DFT results

ordered Hf₀.₅Zr₀.₅O₂ [Cmmm], Cu on the Zr site by DFT-r2SCAN (remark: the spin is unsure) => local moment on the Cu atom (charge -1, in its PAW sphere) 0.97 μB, local moment on the Cu atom (charge -2, in its PAW sphere) 0.71 μB